{"formula": "MgHg2Zn3S6", "sg": "P3m1, trigonal", "xc": "GW (G0W0 from HSE06)", "calculated minimum direct band gap [eV]": 2.156}
{"formula": "MgO", "sg": "P4_2/mnm, tetragonal", "xc": "DFT-LDA", "calculated minimum direct band gap [eV]": 3.563, "observed": "MgO (magnesia, Fm-3m): band gap = 7.8 eV"}
{"formula": "CsRb2Au3Br6", "sg": "C2/m, monoclinic", "xc": "HSE06 hybrid DFT", "calculated minimum direct band gap [eV]": 4.534}
{"formula": "Lu2C3N6", "sg": "R32, rhombohedral", "case": "+0.75% biaxial strain in the (10-10) plane", "xc": "HISS", "calculated minimum direct band gap [eV]": 5.572}